Calculated properties

At the vdW-DF-cx level, the point defect Ga_Sn (next to 8 In and 4 Sn) in Sn5In4 (space group I4/mmm) (sublattice concentration 1/15) (remark: doubtful) shows a density of states N(E) averaged over approximately EF ± 0.4 eV of 0.449 states/eV per atom.

At the MVS level, the point defect Si_Sb in CaSrSb (space group I4/mmm) (sublattice concentration 1/10) shows a net μ_spin per cell of 1.001 μB and a maximum local spin moment of 0.009 μB.

According to DFT-LDA, the (110) surface of Co2ZnSi (space group P4/mmm) (15.2 Å film) has a work function φ of 5.08 eV.

According to HSE, the (100) surface plane of RhFeBaP2 (space group I-4m2) (t_film = 3.8 Å) (remark: doubtful: it includes the strain energy of another functional's geometry) has an E_surf of 0.73 J/m2.

According to r²SCAN, Na substituting for Fe in FeSn2 (space group I4/mcm) (1 in 8) (remark: not the ground state) has a density of states N(E) averaged over approximately EF ± 0.4 eV of 0.514 states/eV per atom, a spin polarisation in the vicinity of the Fermi level of -24.03 %, a net μ_spin per cell of 16.32 μB and a maximum local spin moment of 2.811 μB.

According to r²SCAN, the (10-10) surface of MgZn2O3 (space group P-3m1) (7.8 Å film) has an electron affinity of 4.92 eV.

According to HSE12, Mg2LaZn3 (space group P6/mmm) has a density of states N(E) averaged over approximately EF ± 0.4 eV of 0.326 states/eV per atom.

According to GGA-PBEsol, ZrFe2Si2 (space group I4/mmm) has a mean atomic volume of 13.4 A^3/atom.

According to GGA-PBEsol, the point defect Vac_Fe^0 in Fe2NbSr3O9 (space group P-3m1) (calculated in a cell of 45 atoms) has a density of states N(E) averaged over approximately EF ± 0.4 eV of 0.200 states/eV per atom, a spin polarisation in the vicinity of the Fermi level of -34.60 %, a net μ_spin per cell of 15.05 μB and a maximum local spin moment of 2.900 μB.

At the CAM-B3LYP level, the point defect Vac_Ni^0 (site 2 of 3) in Ni5Ba6O15 (space group R32) (calculated in a cell of 26 atoms) (remark: doubtful: the cells may be in different spin or electronic states, so their differences needn't come from the stated change) shows a calculated largest energy gap near the Fermi level of 2.925 eV, a calculated E_LUMO − E_HOMO of 2.925 eV and a maximum local spin moment of 0.543 μB.

According to rSCAN, the (100) surface plane of SrS3 (space group Aea2) (t_film = 10.1 Å) has a VBM depth below vacuum of 4.69 eV.

At the r²SCAN level, La4MgCaS6 (space group P2/m) shows a density of states N(E) averaged over approximately EF ± 0.4 eV of 0.354 states/eV per atom.

According to r2SCAN+D3(BJ)-ATM, the (11-20) surface plane of VMgN2 (space group R-3m) (t_film = 8.7 Å) has a net magnetic moment μ of 0.25 Bohr magnetons per atom.

According to MACE-MPA-0 (machine-learned potential), Cd substituting for Ga in La5Ga2 (space group C2/c) (1 in 8) has a substitutional energy of 0.51 eV.

At the HSE level, the point defect O_i^0 in InCu2Ba (space group R-3m) (32-atom supercell, referenced to the pure elements) (remark: doubtful: it includes the strain energy of another functional's geometry) shows an E_form of -3.58 eV.

At the r²SCAN level, the point defect Vac_Ga^0 (site 4 of 7) in Ga7N2P2As3 (space group P1) (calculated in a cell of 28 atoms) (remark: doubtful: the result may have an error that comes from the set-up or the analysis) shows an average nearest-neighbor outward relaxation at the defect site of 0.246 angstrom.

At the DFT-LDA level, the point defect Vac_Mg^0 in MgSrBa2O (space group P4/mmm) (30-atom supercell, referenced to the pure elements) (remark: doubtful: it includes the strain energy of another functional's geometry) shows an E_form of 1.82 eV.

At the HSEsol level, Ga2Zn2N2SO (space group Pm) shows an average electron effective mass of 0.19 m₀.

At the DFT-LDA level, Al2MnWO8 (space group Cmmm) shows a maximum local spin moment of 2.588 μB.

According to EV93, the (010) surface of Ba2ZnAl2 (space group Immm) (13.7 Å film) has a work function φ of 2.80 eV.

According to r²SCAN, the (010) surface of TiGeN2O (space group Cc) (6.0 Å film) has a calculated band gap of 2.29 eV.

According to HSE06+D3(BJ), the point defect Vac_Se^0 (site 2 of 5) in Nb2Se9 (space group C2/c) (44-atom cell, Se-rich growth conditions) (remark: doubtful: it includes the strain energy of another functional's geometry) has an E_form of 1.61 eV.

According to GGA-PBEsol, the point defect Zr_Pd^0 in In5PdZr (space group P4/mmm) (calculated in a cell of 28 atoms) has a density of states N(E) averaged over approximately EF ± 0.4 eV of 0.497 states/eV per atom.

At the r2SCAN+D3(BJ) level, the (110) surface plane of Sc3CP (space group Cmcm) (t_film = 13.3 Å) shows a work function φ of 3.44 eV.

At the GGA-PBEsol level, the point defect Vac_Ta^0 (15-fold site) in Co3Ta4 (space group P6/mmm) (calculated in a cell of 28 atoms) shows a density of states N(E) averaged over approximately EF ± 0.4 eV of 1.069 states/eV per atom.

At the r²SCAN level, the (100) surface plane of Zn3CaGe2 (space group C2/m) (t_film = 14.4 Å) shows a work function φ of 4.27 eV.

According to DFT-LDA, a 2D sheet of PtS2Cl2 (space group C2/m) (1-layer-thick film) has a VBM depth below vacuum of 6.87 eV.

According to MS1, the (010) surface plane of Ti2ScN2 (space group Immm) (t_film = 4.1 Å) has a work function φ of 2.72 eV.

According to r2SCAN+D3(BJ)-ATM, the (110) surface plane of Zn5Ag4Hf (space group P4/mmm) (t_film = 4.3 Å) (remark: doubtful) has a density of states N(E) averaged over approximately EF ± 0.2 eV of 0.402 states/eV per atom.

At the r2SCAN+D3(BJ) level, MgCaSrP2 (space group Cmc21) shows an E_form of -1.29 eV per atom.

According to r²SCAN, the (100) surface of Ti2Pt2Pd (space group P4/mbm) (3.6 Å film) has an average nearest-neighbor distance of 2.633 angstrom, a z_max − z_min of the slab's atomic positions of 3.210 angstrom and a minimum interatomic distance of 2.625 angstrom.

According to PET-OMAD-S (machine-learned potential), Tl2MgSiTe4 (space group I-42m) (remark: without LO-TO splitting) has a highest phonon wavenumber at q = 0 (without LO–TO splitting) of 329 cm^-1.